Simulation summary

Calculations on V_Ga-mediated Zn_Ga diffusion in hexagonal GaN [P6₃mc, No. 186] (wurtzite, 4- charge state) with HSE06 (remark: The guest and the vacancy have formal charges of one sign, so they may repel, and be kept together only by the definition) yield an energy barrier for migration within the (0 0 1) plane of 2.29 eV and an energy at the top of the highest solute-atom jump of 1.83 eV.
With PBE0, we obtain for Li on Zn's site next to N on O's site in InGaZnO4 [P2/m] (an ordered alloy) (remark: Li_Zn–N_O(+4) has rearranged away from the named sites; Li_Zn–N_O(+4) may not be converged; N_O(+4) may not be converged) a binding energy Eb (positive if bound) for Li_Zn (q = 0) + N_O (q = +4) → (Li_Zn-N_O) (q = +4) of 1.00 eV.
With r2SCAN with HSE06 band edges, we obtain for a sulfur-for-fluorine substitution in orthorhombic MgBaF₄ [Cmc2₁, No. 36] (4a site at (0, 0.08, 0.55)) (remark: further charges may be stable) a trap level Et − Ev (+2/+3) of 2.51 eV, a trap depth Ec − Et (+2/+3) of 6.81 eV, a trap level Et − Ev (+1/+2) of 2.85 eV, a trap depth Ec − Et (+1/+2) of 6.47 eV, a trap level Et − Ev (0/+1) of 3.05 eV and a trap depth Ec − Et (0/+1) of 6.26 eV.
With HSE06, we obtain for the (100) surface plane of cubic Mg₄P₆N₁₂Se [I4̄3m, No. 217] (outermost layer a half-occupied layer of P, subsurface 2 Mg, from the bulk band edges) a valence band maximum below the vacuum level of 6.83 eV.
With r2SCAN with HSE06 band edges, we obtain for an arsenic self-interstitial in xenotime-type HoAsO₄ (remark: 4f levels left out) a trap level Et − Ev (−1/0) of 4.54 eV and a trap depth Ec − Et (−1/0) of 1.53 eV.
Calculations on a missing strontium atom in monoclinic MgSr₂TeO₆ [C2/m, No. 12] with r2SCAN with HSE06 band edges yield a zero-phonon transition energy for electron capture by the q = -1 defect of 3.24 eV, a relaxation energy E_rel (electron capture, initial charge -1) of 1.18 eV, a mean energy of the phonons coupled to electron capture by a center of charge -1 of 56 meV, a lower bound on the HR factor for electron capture at charge -1 of 21.0, a classical ΔEb for nonradiative electron capture at charge -1 of 0.89 eV and a PL peak position for radiative electron capture by the -1 charge state of 2.06 eV.
With r2SCAN with HSE06 band edges, we obtain for an oxygen-on-sulfur antisite in tetragonal GaCuSr₂O₃S [P4/nmm, No. 129] a zero-phonon line for hole capture in charge state -2 of 1.32 eV, a Franck–Condon relaxation energy on hole trapping by the -2 charge state of 0.51 eV, an average vibrational quantum for hole capture by a center of charge -2 of 37 meV, a classical barrier height Eb for nonradiative h⁺ capture at q = -2 of 0.32 eV, a luminescence band maximum for radiative capture of a hole by the defect with charge -2 of 0.81 eV and a full width at half maximum of the emission band at room temperature for hole capture at charge -2 of 0.41 eV.
Calculations on an aluminum-for-zirconium substitution in cubic W₂ZrO₈ [P2₁3, No. 198] with r2SCAN with HSE06 band edges (remark: further charges may be stable) yield a full width at half maximum of the emission band at room temperature for electron capture at charge 0 of 0.80 eV.
With r2SCAN+rVV10 with HSE06 band edges, we obtain for a missing carbon atom in monoclinic CdC₄N₂H₄Cl₂ [C2/m, No. 12] (μi fixed by the host's decomposition phases) a defect formation energy ΔHD,q (q = +2, EF = EV) of 0.59 eV, a defect formation energy ΔHD,q (q = +1, EF = EV) of 0.81 eV, a defect formation energy ΔHD,q (q = 0, EF = EV) of 2.40 eV, a defect formation energy ΔHD,q (q = -1, EF = EV) of 5.70 eV and a defect formation energy ΔHD,q (q = -2, EF = EV) of 10.21 eV.
Calculations on a self-localized hole in monoclinic Al₂CaSiO₆ [Cc, No. 9] with r2SCAN yield a polaron binding energy of 1.09 eV, a trap level above the valence band edge of 2.46 eV, a structural distortion energy ΔE_dist of 1.37 eV and a hopping energy barrier E_hop of 0.36 eV.
Calculations on interstitial H in AgScP2S6 [P-31c] (in the growth that favours it most) with r2SCAN+rVV10 with HSE06 band edges yield a defect formation energy ΔHD,q (q = +1, EF = EV) of 0.07 eV and a defect formation energy ΔHD,q (q = -1, EF = EV) of 3.24 eV.
With r2SCAN, we obtain for the (001) surface plane of triclinic V₂CuAg₂BaO₈ [P1̄, No. 2] (outermost layer a half-occupied layer of Cu, subsurface O, O, Ag, O, V, O and Ba) an E_CBM − ESS (lowest unoccupied surface state) of 0.72 eV and a directionally averaged tensile surface stress of 0.7 N/m.